Simulation summary

Hf4Zr2AlAs2 (Amm2) | DFT-LDA (remark: doubtful: it includes the strain energy of another functional's geometry) | energy of mixing from Zr6AlAs2 and Hf6AlAs2 in the P-62m structure: 27.81 meV/atom
Hf5ZrAlAs2 (Amm2) | LAK (remark: doubtful: it includes the strain energy of another functional's geometry) | energy of mixing from Zr6AlAs2 and Hf6AlAs2 in the P-62m structure: 18.68 meV/atom